Simulation summary

C2I4O2Pt2 (space group C2/c) (at 6 GPa) was studied in r²SCAN+rVV10, where its hole conductivity effective mass (directional harmonic mean) equals 1.369 m_e.
monoclinic SbSe$_{2}$ (space group C2/m) was studied in DFT (LDA), where its hole conductivity effective mass (directional harmonic mean) equals 0.224 m_e.
Within MS1, rhombohedral tristrontium dibismuthide (space group R-3c) is found to have a hole conductivity effective mass (directional harmonic mean) of 0.300 m_e.
CH4N2O (space group P21212) (at 0.5 GPa) was studied in r²SCAN+D3(BJ), where its hole conductivity effective mass (directional harmonic mean) equals 3.903 m_e.
Al2STe2 (space group C2/m) was studied in r²SCAN+D3(BJ), where its hole conductivity effective mass (directional harmonic mean) equals 0.501 m_e.
monoclinic C$_{6}$H$_{3}$I$_{3}$ (space group C2/c) was studied in r²SCAN+D3(BJ), where its hole conductivity effective mass (directional harmonic mean) equals 1.365 m_e.
Within DFT (LDA), trigonal MgCd$_{3}$Zn$_{2}$S$_{6}$ (space group P3m1) (under biaxial strain of -1% in the (11-20) plane) is found to have a hole conductivity effective mass (directional harmonic mean) of 0.484 m_e.
Within DFT (PBEsol), PbCdSe2 (space group P63mc) (-1.5% uniaxial strain along [11-20]) is found to have a hole conductivity effective mass (directional harmonic mean) of 1.071 m_e, an elastic strain energy of 0.708 meV atom⁻¹ and a uniaxial stress σ (positive in tension) of -0.448 GPa.